First-principles data

crystal & symmetry & system & theory & remark & result \\
\hline
Mo_Zn-doped Zn2SnO4 (P4122) at 3.12% Zn-site occupancy, 7.7×10²⁰ cm⁻³ & - & dopants: neutral and periodic, site neighbors: 6 O, lattice: undoped r2SCAN, SOC: off & DFT-r2SCAN & not checked against measurements; one dopant per cell can't show mixed charge states & number of free electrons per dopant 1 \\
non-crystalline Ga-Zn oxide of metal composition Ga:Zn = 1:2 & - & O atom (neighbours Ga at 1.84 Å (which has 4 O), Zn at 1.91 Å (3 O), Zn at 1.92 Å (4 O); 3.41 Å from the defect) at an O vacancy (charge +2; the missing O was bonded to 1 Ga and 3 Zn; nearest metals Zn at 2.3 Å, Zn at 2.8 Å, Zn at 3.3 Å, Zn at 3.3 Å and Zn at 3.6 Å) & HSE06 on r²SCAN geometries & such values missed their lab check; a learned potential made the glass; includes a lasting rearrangement of the glass & quadrupole coupling C_Q of ¹⁷O 5.34 MHz; field-gradient asymmetry η 0.32 \\
m-HfO2 & - & tin–lutetium defect pair (SnHf–LuHf), charge -1, atom: Lu with 7 O at 2.15 to 2.35 Å, part of the defect & HSE06 ΔSCF on r²SCAN geometries & such values missed their lab check, which had only other elements & core-level Lu 4d binding-energy shift (relative to Lu on Hf's site at charge -1) 0.08 eV \\
unfunctionalized (10-10) face of ZnO in the wurtzite structure & - & Cl atom (in Cl3Si; bonded to Si; Cl-Si 2.07 Å; one of 2 alike) of the adsorbed product of the step Si2Cl6 → SiCl3* + SiCl3* (SiCl3 = trichlorosilyl), adsorbed at an areal density of 0.75/nm² & HSE06 ΔSCF on r²SCAN+rVV10 geometries & not checked against measurements; the product may have lower forms & core-level Cl 2p3/2 binding-energy shift (relative to Cl bonded to Si in gaseous Si2Cl6) -1.94 eV \\
amorphous In-Zn oxide (In:Zn = 2:1) & - & Zn atom (bonded to 4 O; 3.81 Å from the defect) at an O vacancy (charge +2; the missing O was bonded to 3 In and 1 Zn; nearest metals In at 2.0 Å, Zn at 2.4 Å, In at 2.5 Å, In at 2.6 Å and Zn at 3.2 Å) & HSE06 on r²SCAN geometries & such values missed their lab check; a learned potential made the glass & quadrupole coupling C_Q of ⁶⁷Zn -21.8 MHz \\
Mo3Si & No. 223 & Ar_i migration, at the highest-energy saddle point for 3D diffusion, Ar coordinated by 1 Si and 4 Mo & DFT-r2SCAN & rough, from a coarse k-mesh & relaxation volume 23.6 Å³ \\
AlIr & No. 221 & hafnium diffusion via vacancies, occupying the Al lattice site, associated with a missing Al atom & optB86b-vdW on r²SCAN geometries & the same calculation in r2SCAN missed its lab check & activation energy of diffusion at a fixed vacancy concentration 3.20 eV \\
Hf0.5Zr0.5O2 (orthorhombic, Pca21, polar) with 1.56% of the anions replaced by S & - & cell relaxed to zero stress, single Hf16Zr16O63S SQS, lowest-energy polarization inversion path found with no imposed uniformity, 32 f.u. & r²SCAN+rVV10 & not checked against measurements & switching barrier 44.9 meV per formula unit \\
the reaction CH3CH(CH)N* → CH3C(CH)N* + H* on Co/Si-terminated CoSi2(110) & - & - & harmonic transition-state theory on r²SCAN+rVV10//rev-vdW-DF2 & the same calculation in rev-vdW-DF2 missed its lab check on barriers & log10 of the forward rate constant in s⁻¹ (200 °C) 8.0; log10 of the forward rate constant in s⁻¹ (300 °C) 9.0; log10 of the forward rate constant in s⁻¹ (400 °C) 9.7; log10 of the backward rate constant in s⁻¹ (300 °C, per site at unit coverages) 5.9 \\
tetragonal (P42/nmc) Hf0.5Zr0.5O2 with Sc on 3.12% of the cation sites and H on 1.56% of the anion sites & - & stress-free, one quasi-random Zr16Hf15ScO63H cell & r²SCAN+rVV10 & - & mean Bader charge of Sc 2.11 e; mean Bader charge of Hf 2.74 e; mean Bader charge of Zr 2.70 e; mean Bader charge of O -1.36 e; mean Bader charge of H -0.64 e \\
a-InGaZnO4:F_i & - & mean over 3 sites with 3 Zn around the defect's anion & DFT-HSE06 & a learned potential made the glass; not checked against measurements; a lower hop is often missed; one hop doesn't show how mobile it is & lowest single-hop barrier (charge -1, F moves to another place) 0.76 eV \\
a-SiO2 (4.1 OH/nm²) & - & etch step (*O)SiF3 + Cl2(g) → *OCl + SiClF3(g) (Cl2 breaking the last Si-O back bond; once the site has reacted with 1 HF), surface Si with pre-reaction bonds to F of 1.56, 1.57 and 1.58 Å and to O of 1.59 Å, of which the 1.59 Å one breaks, lateral cell area 1.45 nm² & HSE06-D3(BJ)//r²SCAN+rVV10 with a CCSD(T) cluster correction & r2SCAN+rVV10 missed its lab check on barriers; a lower path may exist; one patch of a glass that a learned potential made; one site of one small amorphous model; the surface is metastable, as it has a lower form & activation barrier (from the adsorbed state) 3.98 eV; transition-state energy (relative to the separated reactants) 3.66 eV; reverse barrier (from the adsorbed products) 2.45 eV; overall barrier (largest rise from any state to a later one, desorption included) 3.98 eV \\
amorphous In-Ga-Zn oxide (In:Ga:Zn = 10:1:1) & - & O atom (neighbours In at 2.05 Å (which has 6 O), In at 2.10 Å (5 O), In at 2.10 Å (5 O); 2.07 Å from the defect) at an O vacancy (charge +2; the missing O was bonded to 3 In; nearest metals In at 1.8 Å, In at 2.4 Å, In at 2.5 Å, In at 3.2 Å and In at 3.3 Å) & LAK with a full core hole on r²SCAN geometries & such values missed their lab check; a learned potential made the glass & shift of the onset of the O K-edge absorption (relative to the same atom without the defect) -0.42 eV; shift of the centroid of the O K-edge absorption (relative to the same atom without the defect) 0.72 eV \\
amorphous In-Ga-Zn-O (In:Ga:Zn = 2:1:1) & - & O atom (neighbours Ga at 1.83 Å (which has 4 O), In at 2.09 Å (5 O), In at 2.18 Å (6 O); 2.47 Å from the defect) at an O vacancy with one H 2.6 Å away (charge -1; as H on metal; the missing O was bonded to 3 In; the metals nearest to the vacant site are In at 1.7 Å, In at 1.8 Å, In at 2.3 Å, In at 3.1 Å and Ga at 3.4 Å) & DFT-r2SCAN & such values missed their lab check; a learned potential made the glass; it may ionize in a larger cell; metals trap two of the electrons, and in HSE06 such forms are almost never as stable as charge +1 & quadrupole coupling C_Q of ¹⁷O 4.85 MHz; field-gradient asymmetry η 0.33 \\
rutile SnO2 & P42/mnm & Al on Sn's site next to Ta on Sn's site, charge +1, spin 1/2, about Cs symmetry, nucleus: Sn with 6 O at 2.03 to 2.25 Å, 2.25 Å from the atom with the most spin & DD-PBE0 on HSE06 geometries & the isotropic part lacks core polarization & isotropic ¹¹⁹Sn hyperfine coupling a 81.1 MHz; axial ¹¹⁹Sn hyperfine coupling b (A∥ = a + 2b) 5.54 MHz \\
the reaction Ru(CH2CHCHCH2)(CO)3* → Ru(CH2CHCHCH)(CO)3* + H* on Ru(0001) precovered with 10.1 H per nm² & - & 1.59 nm² cell & harmonic transition-state theory on RPBE//rev-vdW-DF2 & the search may have missed a lower arrangement of the layer; may be too fast, as any rise to the separated fragments isn't counted & log10 of the reaction probability per collision from the gas (300 °C, if the layer doesn't block it) -4.0 \\